DFT-r2SCAN run on La4Ir in I41/amd, no. 141 finished: heat of formation = -0.44 eV per atom
DFT-r2SCAN run on Pd4Zn in R-3m, no. 166 finished: ρ = 11.14 g/cm3, E_compound − E_competing phases = 77 meV per atom, E_coh = 3.79 eV per atom, DOS(EF) = 0.72 per eV per atom
DFT-HSE06 run on ZrS2 in R-3m, no. 166 finished: calculated energy band gap = 1.74 eV; vs experiment: ZrS2 (C6, P-3m1): band gap = 1.68 eV (indirect)
r2SCAN+U+rVV10 run on InMoO3 in P21/m, no. 11, (10-1)-oriented surface finished: surface energy γ = 1.14 J m-2
r2SCAN+rVV10 run on Sr2Au3Cd5 in Cmc21, no. 36 finished: elastic shear modulus = 17 GPa, elastic modulus = 46 GPa
DFT-HSE06 run on Sc7V8TcO32 in C2, no. 5 finished: calculated energy band gap = 2.12 eV
HSEsol run on Ba16HfTi7Se32 in Cm, no. 8 finished: calculated energy band gap = 2.73 eV
DFT-r2SCAN run on SiNCl in Pca21, no. 29 finished: ρ = 2.38 g/cm3, E_compound − E_competing phases = -18 meV per atom, E_coh = 4.94 eV per atom
DFT-r2SCAN run on Cu3GaSe4 in I-42m finished: heat of formation = -0.40 eV per atom
DFT-r2SCAN run on Cd5OS4 in I-4m2, no. 119 finished: optical dielectric constant calculated with r2SCAN = 5.70
DFT-HSE06 run on MgBeTe2 in I-42d, no. 122 finished: calculated energy band gap = 2.90 eV
r2SCAN+rVV10 run on CsY3O5 in Pnma, no. 62, (101)-oriented surface finished: VBM depth below vacuum = 3.81 eV
DFT-r2SCAN run on NaYSi4 in I-4m2, (112) surface finished: surface energy γ = 0.66 J m-2
DFT-r2SCAN run on Rb2TeO3 in P-3, no. 147 finished: depth of the hole polaron level = 1.47 eV, self-trapping energy EST of a hole = 0.608 eV
r2SCAN+rVV10 run on AgZn2BO4 in Pmn21, no. 31 finished: calculated direct gap Eg^dir = 1.92 eV
the study of doping limits (r2SCAN+rVV10, against HSE06's band edges) run on Hg3SeS2 in C2 finished: p-type doping limit above the VBM = -0.07 eV, n-type Fermi-level pinning position below the conduction band edge = 0.073 eV